When Ir5Sn7 (space group I4mm, No. 107) is calculated with r²SCAN, the E_form is -0.3 eV per atom.